Computed values

Calculations on the reaction of RuF5 with HCl to form RuClF4 and HF in the gas phase with transition-state theory with Eckart tunneling on CCSD(T)//ωB97X-D3(BJ) (remark: the same calculation in ωB97M-V missed its lab check on rates; in ωB97M-V at 300 °C it's limited by collisions, so only an upper bound; overstated, as the saddle lies below the reactants; its basis overbinds saddles with such heavy atoms, so the barrier is probably too low) yield a log10(k∞/cm³ molecule⁻¹ s⁻¹) at 100 °C of -9.4, a log10(k∞/cm³ molecule⁻¹ s⁻¹) at 200 °C of -9.4, a log10(k∞/cm³ molecule⁻¹ s⁻¹) at 300 °C of -9.4 and a log10(k∞/cm³ molecule⁻¹ s⁻¹) at 400 °C of -9.6.